Calculated properties

formula & space group & functional & remark & energy of mixing from TaMn2Ga and VMn2Ga in the P4/mmm structure [meV/atom] \\
\hline
TaVMn4Ga2 & I4/mmm & r2SCAN meta-GGA & doubtful: the cell and its end members may not have kept one structure & 6.167 \\